First-principles data

hydroxyl-covered monoclinic HfO2(-111) with OH densities of 2.3 nm⁻² (terminal) and 2.3 nm⁻² (bridging), C atom (in C7H11HfN; bonded to 3 H and N; one of 2 alike) of the adsorbed product of the step O-H* + O-Hf(C5H5)(NMe2)2* → (O)2Hf(C5H5)(NMe2)* + HNMe2 (earlier: HfCp(NMe2)3 binds at O-H and loses NMe2 as HNMe2), coverage = 0.76/nm2 / PBEsol ΔSCF on r2SCAN+rVV10 geometries (remark: not checked against measurements; the product may have lower forms) / shift in C 1s core-electron binding energy (CEBE) from C coordinated to 3 H and one N in an isolated HfCp(NMe2)3 molecule -0.42 eV
La substituting for Hf at the 180° domain wall on (010) in ferroelectric orthorhombic (Pca2_1) HfO2, tetragonal order parameter of opposite sign on the two sides, polar layers in registry, local Pbca stacking, charge q = -1, defect at (0, 0, 0) referred to the nonpolar parent cell, 106 Å² of wall per defect, wall moves by O shifting across the cation plane / r2SCAN on r2SCAN+rVV10 geometries (remark: not checked against measurements; uncorrected for its images' field, which can attract the wall) / ΔE‡ of the domain-wall step through the defect, easier direction 1.616 eV / migration barrier for the domain-wall step through the defect, harder direction 1.714 eV / overall DW propagation barrier across the defect site (easier direction) 1.727 eV / ΔE_barrier for the DW to pass the defect, overall, harder direction 1.814 eV
Y6Pt13Al4 (Im-3m, No. 229), structure optimized with r2SCAN / LAK / ballistic conductance per unit area across the (001) plane 0.258 ×10¹⁵ S/m² / ballistic conductance per unit area across the (110) plane 0.258 ×10¹⁵ S/m² / ballistic conductance per unit area across the (111) plane 0.260 ×10¹⁵ S/m²
Ni/Si-terminated NiSi(111) with one Si atom 2.5 Å below the surface replaced by In, unit cell with b < a < c / rev-vdW-DF2 / height h of In above the top atoms of the bare surface -2.28 angstrom / shift of In from its lattice site 0.22 angstrom / closest indium–nickel contact distance 2.49 angstrom / closest indium–silicon contact distance 2.80 angstrom / AIM atomic charge q_In 0.52 e / maximum host-atom displacement 0.47 angstrom